Within rSCAN, a 2D form of Bi₂InSbTe₆ (+1% biaxial strain in its plane) (remark: doubtful) is found to have a conduction band minimum below the vacuum level of 4.64 eV.